Simulation summary

DFT-r2SCAN run on W2Si (I4/mcm, #140) finished: K_0 = 299 GPa
r2SCAN+rVV10 run on C5H9BCl3CuNO3 (Cc, #9) finished: electron occupation of the 2p subshell per nitrogen atom = 3.5, VBM-referenced center of mass of the occupied N 2p partial DOS = -7.58 eV, electron occupation of the 1s subshell per hydrogen atom = 0.5, VBM-referenced center of mass of the occupied H 1s partial DOS = -7.11 eV, electron occupation of the 3d subshell per copper atom = 9.3, VBM-referenced center of mass of the occupied Cu 3d partial DOS = -1.95 eV